Computed values

| Crystal | Case | Method | Remark | Result |
|---|---|---|---|---|
| HfCp(NMe2)3 adsorbed on a free monolayer of WS2 | coverage 0.72 per nm², intact | rev-vdW-DF2//r2SCAN+rVV10 | not checked against measurements | adsorption energy (negative if bound) -0.70 eV |
| Ti(NMe2)4 adsorbed on bare GaAs(110) | molecular adsorbate, areal density 0.74 nm⁻² | HSE06-D3//r2SCAN+rVV10 | the same calculation in r2SCAN+rVV10 missed its lab check | adsorption energy (negative if bound) -1.76 eV |
| Si2Cl6 adsorbed on Si-terminated IrSi(011) (axes b < a < c) precovered with 2.5 CH2CHCH2 per nm² | 1.57 nm² cell | rev-vdW-DF2 | this method missed its lab check on clean surfaces | adsorption energy E_ads (negative = bound) -0.52 eV; E_ads − E_ads(clean surface), positive if weaker 0.04 eV |
| chd adsorbed on Rh(111) precovered with 1.9 (EtCp) per nm² | 1.57 nm² cell, chd: 1,3-cyclohexadiene | r2SCAN+rVV10//rev-vdW-DF2 | the same calculation in rev-vdW-DF2 missed its lab check on clean surfaces; the slab's lower magnetic state isn't used | adsorption energy E_ads (negative = bound) -2.36 eV |
| ZnEt2 adsorbed on amorphous Si3N4 with 4.3 F and 4.3 NH per nm² | coverage 0.86 per nm², intact | HSE06-D3//r2SCAN+rVV10 | not checked against measurements; one small patch, and a learned potential made the glass; the surface is metastable, as it has a lower form | adsorption energy (negative if bound) -0.82 eV |
| W(CO)₆ adsorbed on the clean GaN(101̄0) surface | molecular adsorbate, areal density 1.01 nm⁻² | ωB97M-V//r2SCAN+rVV10 | not checked against measurements; at best metastable, as a reacted form is lower in r2SCAN+rVV10 | adsorption energy (negative if bound) -2.27 eV |
| MoO₂Cl₂ adsorbed at the bare (001) face of monoclinic ZrO₂ | molecular adsorbate, areal density 0.93 nm⁻² | ωB97M-V//r2SCAN+rVV10 | not checked against measurements; partly dissociated, with a bond stretched by over 18%; the surface is metastable, as it has a lower form; at best metastable, as a reacted form is lower in r2SCAN+rVV10; a bond of the surface opens | adsorption energy (negative if bound) -3.45 eV |
| Ru(Me-amd)2(CO)2 adsorbed on Ru(10-15) precovered with 5.9 O per nm² | 1.69 nm² cell, Me-amd: N,N'-dimethylacetamidinate | r2SCAN+rVV10//rev-vdW-DF2 | the same calculation in rev-vdW-DF2 missed its lab check on clean surfaces; the layer rearranges into a higher form than its reference, and a lower one may exist; the search may have missed a lower arrangement of the layer | adsorption energy E_ads (negative = bound) -4.70 eV |